Calculated properties

- tetragonal Mn-Fe-Sn compound MnFeSn2 (P4/mmm, tetragonal): WC (remark: not the ground state) magnetic moment per atom 0.89 Bohr magnetons per atom
- tetragonal Br1 Cl5 Cs2 Ru1 (I4mm, tetragonal), +1.5% uniaxial strain along [100]: HSE magnetic moment per atom 0.22 Bohr magnetons per atom
- Y2MnNi4As3 (P-4m2): GGA-PBEsol magnetic moment per atom 0.35 Bohr magnetons per atom
- tetragonal Ge1 In1 Mn2 (P4/mmm, tetragonal): DFT-LDA magnetic moment per atom 0.86 Bohr magnetons per atom
- α-nickel(II) molybdate, +2.4% biaxial strain in the (001) plane, other dimensions held: HISS magnetic moment per atom 0.33 Bohr magnetons per atom
- hexagonal Re1 S2 Se2 V1 (P-6m2, hexagonal): HSE magnetic moment per atom 0.33 Bohr magnetons per atom
- MnCoSn2 (P6/mmm), spins 120° order: r²SCAN magnetic moment per atom 0.00 Bohr magnetons per atom
- Rh5Fe (P4/mmm): DFT-LDA (remark: not the ground state) magnetic moment per atom 0.34 Bohr magnetons per atom
- CuMoO4 (Cmcm), +0.8% uniaxial strain along [100]: optB88-vdW magnetic moment per atom 0.17 Bohr magnetons per atom
- tetragonal ordered FeS0.25Te0.75 (P4mm, tetragonal): DFT-LDA magnetic moment per atom 0.57 Bohr magnetons per atom
- trigonal titanium iron aluminum oxide Ti4FeAl2O (P-3m1, trigonal): DFT-LDA magnetic moment per atom 0.00 Bohr magnetons per atom
- orthorhombic La1 Mn2 N1 Si1 (Cmcm, orthorhombic), -1.5% uniaxial strain along [100]: GGA-PBEsol magnetic moment per atom 0.00 Bohr magnetons per atom